Simulation summary

## Y₃Pd₂Si₃ (space group Cmcm, orthorhombic), dilute Se impurity
DFT (r2SCAN) results
remark: it replaces Si; with a chemical potential of -1.31 eV for the replaced atom
heat of solution ΔH_sol from the pure element: -2.48 eV

## epsilon1-Cu₃Ge (space group Pmmn, orthorhombic), dilute boron substituting for germanium
DFT (r2SCAN) results
remark: with a chemical potential of 0.0 eV for the replaced atom
heat of solution ΔH_sol from the pure element: 1.73 eV

## rhombohedral Bi (space group R3̄m, rhombohedral), dilute Al impurity
r2SCAN+rVV10 results
remark: it replaces Bi
heat of solution ΔH_sol from the pure element: 0.83 eV
enthalpy of dissolution per solute atom at saturation: 0.83 eV
volume change of the host lattice: -16.1 Å³ per solute atom

## Pt₅InP (space group P4/mmm, tetragonal), dilute fluorine substituting for phosphorus
DFT (r2SCAN) results
remark: with a chemical potential of -1.84 eV for the replaced atom
heat of solution ΔH_sol from the pure element: 1.15 eV

## α-Nb₂C (space group Pnma, orthorhombic), dilute Al impurity
DFT (r2SCAN) results
remark: it replaces Nb; with a chemical potential of -0.29 eV for the replaced atom
heat of solution ΔH_sol from the pure element: 1.25 eV

## ZrNiBi (space group F-43m), dilute Sn solute
DFT (r2SCAN) results
remark: it replaces Bi; with a chemical potential of -0.38 eV for the replaced atom
heat of solution ΔH_sol from the pure element: -1.70 eV

## Nb₂PdS₆ (space group C2/m, monoclinic), dilute Al impurity
r2SCAN+rVV10 results
remark: it replaces Pd; with a chemical potential of -0.91 eV for the replaced atom
heat of solution ΔH_sol from the pure element: -1.79 eV

## Ti₅Si (space group R32, rhombohedral), dilute Au impurity
DFT (r2SCAN) results
remark: it replaces Si; with a chemical potential of -2.14 eV for the replaced atom
heat of solution ΔH_sol from the pure element: -1.16 eV

## B33 TiNi (space group Cmcm), dilute Ta solute
DFT (r2SCAN) results
remark: it replaces Ti; with a chemical potential of -0.27 eV for the replaced atom
heat of solution ΔH_sol from the pure element: 0.17 eV

## CoPd (space group Cmcm, orthorhombic), dilute Ca impurity
DFT (r2SCAN) results
remark: it replaces Co; with a chemical potential of 0.0 eV for the replaced atom
heat of solution ΔH_sol from the pure element: 0.01 eV

## MoP (space group P6̄m2, hexagonal), dilute As impurity
DFT (r2SCAN) results
remark: it replaces P; with a chemical potential of -1.42 eV for the replaced atom
heat of solution ΔH_sol from the pure element: -0.42 eV

## Ca2RuO4 (space group P21/c), dilute Bi solute
DFT (r2SCAN) results
remark: it replaces Ca; with a chemical potential of -4.67 eV for the replaced atom
heat of solution ΔH_sol from the pure element: -0.07 eV

## Pd₇Se₂ (space group P2₁/c, monoclinic), dilute Si impurity
DFT (r2SCAN) results
remark: it replaces Se; with a chemical potential of -0.8 eV for the replaced atom
heat of solution ΔH_sol from the pure element: -2.37 eV

## Ti₃SiN (space group Cmcm, orthorhombic), dilute Al impurity
DFT (r2SCAN) results
remark: it replaces Si; with a chemical potential of -2.0 eV for the replaced atom
heat of solution ΔH_sol from the pure element: -0.85 eV

## Ta₃Ge (space group I4̄, tetragonal), dilute Ag impurity
DFT (r2SCAN) results
remark: it replaces Ta; with a chemical potential of -0.09 eV for the replaced atom
heat of solution ΔH_sol from the pure element: 1.52 eV

## Zr2Co2In (space group P4/mbm), dilute Sr solute
DFT (r2SCAN) results
remark: it replaces Zr; with a chemical potential of -0.52 eV for the replaced atom
heat of solution ΔH_sol from the pure element: 2.20 eV